{"formula": "low-density non-crystalline InGaZnO₄ (mass density 4.75 g/cm³)", "case": "Zn atom (bonded to 4 O; 2.68 Å from the defect) at interstitial H (charge -1; as a hydroxyl; nearest metals Ga at 2.4 Å, In at 2.5 Å, Zn at 2.7 Å, In at 2.9 Å and In at 3.0 Å)", "xc": "DFT-r2SCAN", "remark": "such values missed their lab check; a learned potential made the glass; metals trap two of the electrons, and in HSE06 such forms are almost never as stable as charge +1; the sign means little, as η is near 1", "zinc-67 quadrupolar coupling C_Q [MHz]": 28.5, "quadrupolar asymmetry": 0.92}
{"formula": "a-InGaZnO (In:Ga:Zn = 2:1:3)", "case": "Zn atom (bonded to 4 O; to 5 O without the defect; 3.03 Å from the defect) at an O vacancy holding two H (charge 0; as two H on metals; the missing O was bonded to 1 In and 2 Zn; nearest metals Zn at 2.2 Å, In at 2.2 Å, Zn at 2.4 Å, In at 2.9 Å and Zn at 3.2 Å)", "xc": "DFT-r2SCAN", "remark": "such values missed their lab check; a learned potential made the glass", "zinc-67 quadrupolar coupling C_Q [MHz]": -14.0, "quadrupolar asymmetry": 0.70}